Task: estimate the DFT-r2SCAN result for V_Ge near the SiO2/Si0.75Ge0.25(001) interface with Si0.75Ge0.25 coherently strained to Si (6.3 Å into the Si0.75Ge0.25 from interface 1, at a site bonded to 1 Ge + 3 Si) (remark: one site in one model; shallow levels aren't counted; a nearby site is lower; a lower state of another sort isn't counted).
Answer: thermodynamically stable charge state for EF at the Si0.75Ge0.25 valence band maximum 0.00 e and lowest-energy charge state with the Fermi level at the Si0.75Ge0.25 CBM -2 e